Simulation summary

At the PBEsol level, the (112̄0) surface plane of HfZrN in No. 156 (14.5 Å film) shows a DOS within ~0.2 eV of EF of 0.791 states/eV per atom.
According to LDA, the (111) surface plane of Rb₂TaCl₆ in No. 225 (11.5 Å film) has a DOS within ~0.2 eV of EF of 1.128 states/eV per atom.
According to HSEsol, a (101) slab of Sc₃CuAl₂ (about 12 Å thick ({310} on the underlying cubic axes)) has a DOS within ~0.2 eV of EF of 0.389 states/eV per atom.
At the SCAN+rVV10 level, the (110) surface of Ti2Ru3Ni2Al3 in C2/m (8.0 Å film) shows a DOS within ~0.2 eV of EF of 0.509 states/eV per atom.
According to PBEsol, CoGaGe in P4/nmm has a DOS within ~0.2 eV of EF of 0.416 states/eV per atom, a DOS spin polarization near EF of 21.93 % and a maximum site-projected spin moment of 0.500 μB.
At the r2SCAN-L level, Ni₇In₃ in No. 12 (remark: doubtful: the average over energy may be far from the value at the Fermi level itself, and can even change the other way) shows a DOS within ~0.2 eV of EF of 0.763 states/eV per atom.
According to r2SCAN, the (010) surface plane of Ti₃Cu₂Al₄ in No. 12 (6.4 Å film) has a DOS within ~0.2 eV of EF of 0.823 states/eV per atom.
According to r2SCAN+rVV10, the (110) surface of Ni3Cu in P4/mmm (8.7 Å film) has a DOS within ~0.2 eV of EF of 1.074 states/eV per atom, a DOS spin polarization near EF of -74.93 % and a maximum site-projected spin moment of 0.870 μB.
According to HSE06, the (100) surface plane of SrRhGa₃ in No. 107 (10.8 Å film) has a DOS within ~0.2 eV of EF of 0.412 states/eV per atom.
At the PBEsol level, Hf5MoRu4 in P4/mmm shows a DOS within ~0.2 eV of EF of 0.461 states/eV per atom, a Hill shear modulus of 95.04 GPa, a Hill Young's modulus EH of 246.8 GPa, an elastic stiffness c11 of 360.8 GPa, an elastic stiffness c12 of 141.5 GPa and an elastic stiffness c13 of 117.3 GPa.
At the PBEsol level, the (001) surface plane of MgYRh in No. 62 (12.7 Å film) shows a DOS within ~0.2 eV of EF of 0.521 states/eV per atom.
According to LDA, the (110) surface plane of ThNiSi in No. 109 (5.7 Å film) has a DOS within ~0.2 eV of EF of 0.961 states/eV per atom.